First-principles data

Calculations on Rh(cyclo[CCH2CH2CHCHCH2CH2CH]) adsorbed on Rh(211) precovered with 15.0 O per nm² (1.07 nm² cell) with RPBE//rev-vdW-DF2 (remark: the same calculation in rev-vdW-DF2 missed its lab check on clean surfaces; the surface itself rearranges; the search may have missed a lower arrangement of the layer; the clean surface was searched harder than the layer) yield a change in adsorbate binding energy from the clean surface (positive = weakened, negative = strengthened) of 1.04 eV.

With HSE06 ΔSCF on r2SCAN+rVV10 geometries, we obtain for a C atom (in CH3; bonded to 3 H, and to Ga of the surface) of reacted AlMe3 (split into C2H6Al (on Ga and O) and CH3 (on Ga)) on clean β-Ga₂O₃(010) surface (θ = 0.73 nm⁻²) (remark: not checked against measurements; the surface is metastable, as it has a lower form; other products may be lower) a C 1s CLS (reference: C bonded to 3 H and Al in TMAl gas) of -0.21 eV.